Computed values

When the (100) facet of CoCu2Ni (I-4m2, no. 119) (film 5.3 angstroms in thickness) is calculated with DFT (PBEsol), the calculated energy band gap is 0.00 eV.